Calculated properties

1. Ba₂MgC₆O₆N₆ [R3̄, no. 148], substitutional cobalt impurity at the magnesium site, at the chemical potentials of the host's decomposition phases: r2SCAN with HSE06 band edges E_form (E_F at midgap) 0.94 eV
2. ZnIn₂Se₂S₂ [P1, no. 1], substitutional fluorine impurity at the selenium site, 1a position (0.13, 0.64, 0.73), optimal growth conditions for forming this defect: r2SCAN+rVV10 with HSE06 band edges (remark: further charges may be stable) E_form (E_F at midgap) 1.01 eV
3. Cu2ZnSiTe2S2 [C2], Zn vacancy, in the growth that favours it most: r2SCAN with HSE06 band edges E_form (E_F at midgap) 0.34 eV
4. Pd(IO₃)₂ [Pbca, no. 61], substitutional nitrogen impurity at the oxygen site, Wyckoff 8c, x = 0.12, y = 0.68, z = 0.61, at equilibrium with the competing phases the host would decompose into: r2SCAN+rVV10 with HSE06 band edges (remark: further charges may be stable) E_form (E_F at midgap) 4.24 eV
5. chalcopyrite BeSiN2 [I-42d], Be vacancy, in the growth that favours it most: r2SCAN with HSE06 band edges E_form (E_F at midgap) 4.76 eV
6. ZnPdF₆ [R3̄, no. 148], substitutional chlorine impurity at the fluorine site, in the growth environment that most promotes this defect: r2SCAN with HSE06 band edges E_form (E_F at midgap) 1.69 eV
7. Cu₃PSe₄ [I4̄2m, no. 121], hydrogen in an interstitial position, in the growth environment that most promotes this defect: r2SCAN with HSE06 band edges E_form (E_F at midgap) 1.71 eV
8. Y₃Cu₃Sb₄ [I4̄3d, no. 220], hydrogen in an interstitial position, in the growth environment that most promotes this defect: r2SCAN with HSE06 band edges E_form (E_F at midgap) 1.45 eV
9. MgCuP [Pnma], S on P's site, in the growth that favours it most: r2SCAN with HSE06 band edges (remark: further charges may be stable) E_form (E_F at midgap) 1.48 eV
10. antifluorite Mg2Ge [Fm-3m], interstitial Li, in the growth that favours it most: r2SCAN with HSE06 band edges E_form (E_F at midgap) 0.16 eV
11. InGa₇O₁₂ [P1̄, no. 2], substitutional nitrogen impurity at the oxygen site, Wyckoff position 2i (0.46, 0.19, 0.97), at the chemical potential limit that most favours the defect: r2SCAN with HSE06 band edges E_form (E_F at midgap) 2.77 eV
12. Zn₂SnSiP₄ [I4̄, no. 82], tin vacancy defect, in the growth environment that most promotes this defect: r2SCAN with HSE06 band edges (remark: further charges may be stable) E_form (E_F at midgap) 2.75 eV